Formula, Space group, Theory, Result
lanthanum copper phosphide La3Cu4P4, Immm, r2SCAN, plasma frequency 2.62 eV; rms Fermi velocity 3.26 ×10⁵ m/s; resistivity times mean free path 26.3 ×10⁻¹⁶ Ω m²; lowest plasma frequency 2.28 eV; highest plasma frequency 2.96 eV; resistivity times mean free path along best axis 19.6 ×10⁻¹⁶ Ω m²
ErZn5, P63/mmc, r2SCAN, plasma frequency 3.08 eV; rms Fermi velocity 5.00 ×10⁵ m/s; resistivity times mean free path 28.0 ×10⁻¹⁶ Ω m²
zirconium zinc silicide Zr2ZnSi, P21/m, r2SCAN, plasma frequency 3.74 eV; rms Fermi velocity 4.04 ×10⁵ m/s; resistivity times mean free path 14.9 ×10⁻¹⁶ Ω m²; lowest plasma frequency 2.39 eV; highest plasma frequency 5.11 eV; resistivity times mean free path along best axis 7.74 ×10⁻¹⁶ Ω m²
CoIrGaAl, F-43m, r2SCAN, plasma frequency 4.58 eV; rms Fermi velocity 6.66 ×10⁵ m/s; resistivity times mean free path 16.3 ×10⁻¹⁶ Ω m²
Ta2PdSe6, C2/m, r2SCAN+rVV10, plasma frequency 1.58 eV; rms Fermi velocity 3.63 ×10⁵ m/s; resistivity times mean free path 81.8 ×10⁻¹⁶ Ω m²; lowest plasma frequency 0.28 eV; highest plasma frequency 2.56 eV; resistivity times mean free path along best axis 32.9 ×10⁻¹⁶ Ω m²
MgPt2In intermetallic, Pmm2, r2SCAN, plasma frequency 7.15 eV; rms Fermi velocity 11.4 ×10⁵ m/s; resistivity times mean free path 11.1 ×10⁻¹⁶ Ω m²; lowest plasma frequency 5.78 eV; highest plasma frequency 7.84 eV; resistivity times mean free path along best axis 9.27 ×10⁻¹⁶ Ω m²
Nb6MnRh intermetallic, I4/mmm, r2SCAN, plasma frequency 3.73 eV; rms Fermi velocity 3.90 ×10⁵ m/s; resistivity times mean free path 15.3 ×10⁻¹⁶ Ω m²; lowest plasma frequency 2.69 eV; highest plasma frequency 4.15 eV; resistivity times mean free path along best axis 12.6 ×10⁻¹⁶ Ω m²
Co2NiPd6 intermetallic, C2/m, r2SCAN, plasma frequency 5.25 eV; rms Fermi velocity 4.42 ×10⁵ m/s; resistivity times mean free path 10.6 ×10⁻¹⁶ Ω m²; lowest plasma frequency 5.06 eV; highest plasma frequency 5.48 eV; resistivity times mean free path along best axis 10.0 ×10⁻¹⁶ Ω m²